Simulation summary

Task: estimate the GGA-PBEsol result for cubic RhSn2 (Fm-3m) (+2% biaxial (001) strain at constant perpendicular cell length).
Answer: calculated band gap 0.00 eV
Experiment gives unstrained RhSn2 (C16, I4/mcm) a band gap of 0 eV (a metal, no gap).

Q: What does PET-OMAD-S (machine-learned potential) give for trigonal GaAl2PSb2 (P3m1)?
A: The lowest optical phonon at the zone centre (negative if imaginary) is 43.22 cm⁻¹, the mean lattice thermal conductivity at 300 K is 15.28 W/(m K), the lattice thermal conductivity across the c axis at 300 K is 15.85 W/(m K), the lattice thermal conductivity along the c axis at 300 K is 14.14 W/(m K) and the mean lattice thermal conductivity at 300 K with a single isotope of each element is 15.51 W/(m K).

Task: estimate the rVV10 result for hexagonal YHBr2 (P63/mmc) (+1.2% (0001) biaxial strain) (remark: without LO-TO splitting).
Answer: highest zone-center phonon 1037 cm⁻¹

Q: What does PET-OMat-S+D3(BJ) (machine-learned potential) give for tetragonal Rb2TaSBr5 (I4mm)?
A: The volume is 31.8 Å³ per atom.

Q: What does GGA-PBEsol give for Sc3In3Al2N8 (P2/m)?
A: The lowest optical phonon at the zone centre (negative if imaginary) is 119.7 cm⁻¹, the mean electronic relative permittivity is 8.485 and the long-wavelength refractive index (mean over directions) is 2.913.

Q: What does PET-OMat-S (machine-learned potential) give for AlPbO3 (P-31m) (+1% uniaxial strain along [11-20], other dimensions held)?
A: The energy relative to the unstrained cell is 0.850 meV/atom and the uniaxial stress, positive in tension is 1.751 GPa.

Q: What does rVV10 give for rhombohedral Bi3SbSe3Te3 (R3m)?
A: The lowest optical phonon at the zone centre (negative if imaginary) is 18.51 cm⁻¹.

Q: What does GGA-PBEsol give for rhombohedral InB4NAs4 (R3m) (+1.2% (10-10) biaxial strain) (remark: doubtful: the gap is so narrow that the bands may be crossed or inverted)?
A: The calculated smallest direct gap is 0.071 eV.